Simulation summary

Q: What does r2SCAN give for YbY$_{2}$RhPd$_{2}$Pb$_{3}$ (space group Amm2, orthorhombic)?
A: The average QTAIM charge of Yb is 1.41 e, the average QTAIM charge of Y is 1.69 e, the average QTAIM charge of Rh is -0.90 e, the average QTAIM charge of Pd is -1.31 e and the average QTAIM charge of Pb is -0.43 e.

Task: estimate the r²SCAN shifted to the HSE06 gap result for MgP$_{2}$ (space group Cmce, orthorhombic).
Answer: theoretical optical absorption onset relative to E$_{g}$ 0.56 eV, threshold energy for direct absorption of 10 per micrometer 2.55 eV, absorption coefficient at 589 nm from direct transitions 4.4 per μm and maximum theoretical PV efficiency for a 0.5-micrometer-thick absorber (direct absorption only) 20.6 %

Q: What does r²SCAN+U+rVV10 shifted to the HSE06 gap give for TlBiMnBr$_{6}$ (space group P-31c, trigonal)?
A: The threshold energy for direct absorption of 1 per micrometer is 3.71 eV, the theoretical optical absorption onset relative to E$_{g}$ is 0.03 eV, the threshold energy for direct absorption of 10 per micrometer is 3.93 eV, the absorption coefficient at 589 nm from direct transitions is 0.00 per μm and the maximum theoretical PV efficiency for a 0.5-micrometer-thick absorber (direct absorption only) is 0.5 %.

Q: What does r²SCAN+rVV10 give for SrLaCuTe$_{2}$S (space group Cmcm, orthorhombic)?
A: The first-neighbor distance r(Cu–S) is 2.51 Å, the first-neighbor distance r(Cu–Te) is 2.63 Å, the first-neighbor distance r(La–S) is 2.88 Å and the first-neighbor distance r(Sr–S) is 3.08 Å.

Task: estimate the r2SCAN result for Ca$_{2}$Zr$_{3}$O$_{8}$ (space group C2/m, monoclinic).
Answer: effective mass m$_{n}$* for electrons 8° away from the c axis 0.75 m_0, electron mass parallel to the b-axis 1.1 m_0 and effective mass of electrons at an angle of 8° to the normal of the (100) plane 3.1 m_0

Q: What does r²SCAN+U+rVV10 give for FeAuBr$_{4}$ (space group P-42c, tetragonal)?
A: The principal component of the electric field gradient at the iron site is -3.39 ×10²¹ V/m², the asymmetry parameter of the electric field gradient at Fe is 0.01, the principal component of the electric field gradient at the bromine site is -23.0 ×10²¹ V/m², the asymmetry parameter of the electric field gradient at Br is 0.66, the abs(C$_{Q}$) for Br is 172 MHz and the highest ν$_{NQR}$(Br) is 91.8 MHz.

Q: What does r2SCAN give for Pd$_{2}$Au (space group I4/mmm, tetragonal)?
A: The C11 is 253 GPa, the C12 is 114 GPa, the C13 is 161 GPa, the C33 is 197 GPa, the C44 is 67.3 GPa and the C66 is 12.2 GPa.

Task: estimate the r2SCAN result for La$_{2}$ScZn$_{3}$ (space group P6$_{3}$/mmc, hexagonal).
Answer: imaginary part of the dielectric constant due to interband transitions at 0.5 eV 88, imaginary part of the dielectric constant due to interband transitions at 0.75 eV 72, imaginary part of the dielectric constant due to interband transitions at 1 eV 53, imaginary part of the dielectric constant due to interband transitions at 1.25 eV 40, imaginary part of the dielectric constant due to interband transitions at 1.5 eV 29 and imaginary part of the dielectric constant due to interband transitions at 2 eV 21

Q: What does r²SCAN+rVV10 give for C$_{36}$H$_{42}$Cr (space group C2, monoclinic)?
A: The bulk modulus K is 10 GPa.

Q: What does r2SCAN give for ScNi$_{2}$Cu (space group I4/mmm, tetragonal)?
A: The hyperbolic window width is 0.00 eV and the interband ε$_{2}$ averaged over 800–2500 nm is 35.

Q: What does r2SCAN give for CaZnSi$_{2}$N$_{4}$ (space group I-4, tetragonal)?
A: The m$_{e}$* (∥ ab) is 0.35 m_0 and the electron effective mass along c is 0.41 m_0.

Q: What does r²SCAN+U give for LaBiZnFeO$_{6}$ (space group Pc, monoclinic)?
A: The O 2p electron count per atom (filled states) is 5.0 and the normalized first moment of the occupied O 2p projected density of states about the VBM is -3.03 eV.

Task: estimate the r2SCAN result for CaMg$_{2}$Au$_{2}$In$_{2}$ (space group R-3m, rhombohedral).
Answer: principal component of the electric field gradient at the calcium site 0.02 ×10²¹ V/m², principal component of the electric field gradient at the magnesium site -0.31 ×10²¹ V/m², asymmetry parameter of the electric field gradient at Mg 0.00, abs(C$_{Q}$) for Mg 1.50 MHz, highest ν$_{NQR}$(Mg) 0.451 MHz and principal component of the electric field gradient at the indium site 24.2 ×10²¹ V/m²

Task: estimate the r²SCAN+rVV10 result for SbSe$_{2}$ (space group P-3m1, trigonal).
Answer: optical dielectric constant (real part, 633 nm) 8.2 and dielectric loss factor ε″ at 633 nm wavelength 5.0

Q: What does r²SCAN+rVV10 give for La$_{5}$Bi$_{4}$As (space group I4/mmm, tetragonal)?
A: The mean La Bader volume is 24.8 Å³, the mean Bi Bader volume is 46.3 Å³ and the mean As Bader volume is 40.7 Å³.

Q: What does r2SCAN give for HfPd$_{8}$ (space group I4/mmm, tetragonal)?
A: The C11 is 290 GPa, the C12 is 104 GPa, the C13 is 164 GPa, the C33 is 227 GPa, the C44 is 90.9 GPa and the C66 is 31.0 GPa.

Q: What does HSE06 give for VWSe$_{4}$ (space group P-6m2, hexagonal)?
A: The theoretical E$_{g}$ (direct) is 0.35 eV.

Q: What does r²SCAN+rVV10 give for C24H34N2O2Si2 (space group P-1)?
A: The C44 is 6.4 GPa, the C55 is 6.5 GPa, the C66 is 6.2 GPa, the C14 is 0.4 GPa, the C15 is 0.7 GPa and the C16 is -0.3 GPa.

Task: estimate the r²SCAN shifted to the HSE06 gap result for Na$_{4}$AlSbO$_{6}$ (space group C2, monoclinic).
Answer: threshold energy for direct absorption of 1 per micrometer 5.20 eV, theoretical optical absorption onset relative to E$_{g}$ 0.12 eV, threshold energy for direct absorption of 10 per micrometer 5.60 eV, absorption coefficient at 589 nm from direct transitions 0.00 per μm and maximum theoretical PV efficiency for a 0.5-micrometer-thick absorber (direct absorption only) 0.0 %

Task: estimate the HSE06 result for Ba2HgSb2 (space group Cmc21).
Answer: theoretical energy band gap 0.53 eV

Q: What does r²SCAN+rVV10 give for GaI$_{2}$Cl (space group P-1, triclinic)?
A: The theoretical energy band gap is 2.52 eV.

Task: estimate the r²SCAN+rVV10 result for CaGd2Po4 (space group P2/m).
Answer: electron mass parallel to the b-axis 0.29 m_0, effective electron mass m*$_{e}$ (∥ [101]) 0.31 m_0 and effective electron mass m*$_{e}$ (∥ [10−1]) 2.3 m_0

Q: What does r2SCAN give for TaNi$_{12}$Sn$_{3}$ (space group P4/mmm, tetragonal)?
A: The Sn 5p electron count per atom (filled states) is 3.0 and the occupied Sn 5p band center relative to the Fermi level is -4.75 eV.

Task: estimate the r²SCAN+rVV10 result for CsLiCeTe$_{3}$ (space group P2$_{1}$/m, monoclinic).
Answer: atomic volume 38.2 A^3/atom